Calculated properties

* CoSi2 in Fm-3m, cleavage through a sheet of N on Si sites in the (111) plane, fluorite-type structure, 2.05 N per nm² or 1 per 4 primitive cells of the plane, neutral cell, cut between atomic planes 1.53 Å apart, with Si outermost on both sides: r2SCAN+rVV10 on r2SCAN geometries (remark: not checked against measurements; r2SCAN probably overstates the clean faces' magnetism) W_sep(with N) − W_sep(pure) per N atom for rigid cleavage 0.01 eV, maximum traction under rigid separation (estimated at the r2SCAN peak-traction opening) 32.5 GPa, relative change in peak traction compared with the pure crystal, estimated at the r2SCAN peak opening 2.1 %